DFT results

Within RPBE//rev-vdW-DF2, CH2CHC* → CH2* + CHC* on Co/Si-terminated CoSi(100) with 15.4 Si/nm² preadsorbed (cell cross-section 1.17 nm^2) (remark: the surface itself rearranges; the barrier may be too high, as the path starts above the reactants' lowest state) is found to have a reverse activation barrier from the separately adsorbed products of 2.69 eV.
the reaction H2O* + O* → 2 OH* on Ru(0001) precovered with 11.8 O per nm² (1.02 nm² cell) was studied in RPBE//rev-vdW-DF2, where its reverse activation barrier from the separately adsorbed products equals 0.66 eV and its energy of the transition state less that on the clean surface, both relative to the gas equals 1.36 eV.
Within rev-vdW-DF2, the step HCOOH* + Cl* → HCOO* + HCl* on Mo(110) with a preadsorbed Cl coverage of 5.3 nm⁻² (cell cross-section 1.12 nm^2) (remark: this method missed its lab check on clean surfaces' barriers; an adsorbed state may be short-lived; the layer rearranges into a higher form than its reference, and a lower one may exist; only an estimate, as no saddle converged) is found to have a reverse activation barrier from the separately adsorbed products of 0.28 eV.
the reaction Si2H6* → SiH3SiH2* + H* on Rh(111) precovered with 1.9 acac per nm² (1.57 nm² cell, acac: acetylacetonate) was studied in rev-vdW-DF2 (remark: this method missed its lab check on clean surfaces' barriers; a bond is so stretched that an adsorbate may be little more than its pieces; an adsorbed state may be short-lived; the saddle is mainly another motion than the bond's breaking), where its reverse activation barrier from the separately adsorbed products equals 4.54 eV.
the reaction SiCl2SiCl3* → SiCl3* + SiCl2* on Si-terminated tetragonal MoSi2(112) precovered with 7.3 N per nm² (1.24 nm² cell) was studied in optB88-vdW//rev-vdW-DF2 (remark: the same calculation in rev-vdW-DF2 missed its lab check on clean surfaces' barriers; the surface itself rearranges; the layer rearranges into a lower form than its reference; the layer has a lower arrangement that the search missed; may include a further rebuilding of the surface; a lower path, on which other bonds change too, may exist), where its reverse activation barrier from the separately adsorbed products equals 1.53 eV.
Within rev-vdW-DF2, the bond scission step AlH(CH3)2* → Al(CH3)2* + H* on the Al/Ni-terminated (110) facet of NiAl decorated with Al adatoms at 12.8 nm⁻² (cell cross-section 0.94 nm^2) (remark: this method missed its lab check on clean surfaces' barriers; an adsorbed state may be short-lived; the surface itself rearranges; the top lies below the separated reactants or products) is found to have a reverse activation barrier from the separately adsorbed products of -0.04 eV.
Within RPBE//rev-vdW-DF2, HCl* dissociation into Cl* and H* on CO-covered Ir(111) (CO coverage 5.8 nm⁻²) (cell cross-section 1.03 nm^2) is found to have a reverse activation barrier from the separately adsorbed products of 0.83 eV.
Within RPBE//rev-vdW-DF2, the reaction Si2H6* → 2 SiH3* on Si-terminated C54-TiSi2(111) precovered with 3.7 N(CH3)2 per nm² (1.36 nm² cell) (remark: the layer rearranges into a higher form than its reference, and a lower one may exist) is found to have a reverse activation barrier from the separately adsorbed products of 0.70 eV and an energy of the transition state relative to the gas-phase reactant of 1.86 eV.
Within optB88-vdW//rev-vdW-DF2, the reaction cyclo[CCHCHCHCH]* → cyclo[CCCHCHCH]* + H* on Al/Sc-terminated Al3Sc(111) precovered with 13.8 Al per nm² (cell cross-section 1.16 nm^2) (remark: the same calculation in rev-vdW-DF2 missed its lab check on clean surfaces' barriers; the surface itself rearranges; an adsorbed state may be short-lived) is found to have a reverse activation barrier from the separately adsorbed products of 0.84 eV.
the reaction Al(Me-amd)* → Al* + Me-amd* on Al-terminated θ-CuAl2(001) precovered with 10.9 Al per nm² (1.46 nm² cell, Me-amd: N,N'-dimethylacetamidinate) was studied in rev-vdW-DF2 (remark: this method missed its lab check on clean surfaces' barriers; an adsorbed state may be short-lived; the saddle has no imaginary mode on a rigid slab; the surface itself rearranges), where its reverse activation barrier from the separately adsorbed products equals 0.75 eV.
Within r2SCAN+rVV10//rev-vdW-DF2, the reaction SiH2I2* → SiHI2* + H* on Si-terminated CoSi2(111) precovered with 4.0 (Cp) per nm² (cell cross-section 1.49 nm^2) (remark: the same calculation in rev-vdW-DF2 missed its lab check on clean surfaces' barriers; the layer rearranges into a higher form than its reference, and a lower one may exist) is found to have a reverse activation barrier from the separately adsorbed products of 0.77 eV.